BaCuCrAs2 in I-4m2, spins up-up-down by HISS (remark: doubtful) => magnetic energy difference ΔE vs. the FM-start calculation 321.2 meV per Cr atom
monoclinic CrCsS<sub>7</sub>Sb<sub>2</sub> in C2, No. 5, spins up-up-down by SCAN0 (remark: doubtful: the differences between the cells may be largely numerical noise or rounding) => magnetic energy difference ΔE vs. the FM-start calculation -0.033 meV per Cr atom